Compound, Symmetry, Theory, Closest Mo–O contact distance [Å], Closest Hf–O contact distance [Å], Closest Pb–O contact distance [Å], Closest K–O contact distance [Å]
rhombohedral K10PbHf3Mo12O48, R-3, r²SCAN, 1.72, 2.04, 2.51, 2.75